## Ru2GeSi [P21], (001) surface, 4.8 Å film
LDA results
WF: 4.81 eV

## niobium, thin film exposing the (110) face, thickness ≈ 9 Å
WC results
calculated bandgap energy: 0.00 eV

## ilmenite-type lithium niobate(0001) [R-3, #148], 9.5 Å thick film
PBE results
VBM depth below vacuum: 6.95 eV

## ThOS [P4/nmm], (100) surface, 7.9 Å film
r2SCAN results
average distance from each atom to its closest neighbor: 2.483 Å
separation of the film's two opposite outermost atomic planes: 6.084 Å
minimum atomic pair distance r_min: 2.237 Å

## MnP-type platinum monogermanide(100), 11.4 Å thick film
PBEsol results
WF: 4.88 eV

## fluorite-type strontium chloride(111), 8.0 Å thick film
PBE results
electron affinity (EA): 2.25 eV

## lithium copper gold oxide (Li2CuAuO2) [Fmmm, #69]
PBEsol results
remark: doubtful
hole conductivity effective mass (directional harmonic mean): 5.385 m₀

## 2H-WSSe, isolated sheet, 3L
r2SCAN+D3(BJ) results
remark: doubtful
VBM depth below vacuum: 3.86 eV